Within PBEsol on HSE06 geometries, the complex formed by a silicon-on-carbon antisite defect and a vacancy on the carbon sublattice in 4H-silicon carbide (space group P6_3mc) (4H polytype, charge -1, spin 1/2, on the quasi-cubic site of C and the quasi-cubic site of C, about C1 symmetry, nucleus: C with 4 Si at 1.86 to 1.92 Å, 4.77 Å from the atom with the most spin) is found to have a carbon-13 contact hyperfine coupling of 9.69 MHz, an axial component b of the carbon-13 hyperfine tensor (A∥ = a + 2b) of 3.17 MHz and a Voronoi spin population of the atom of 0.028 electrons.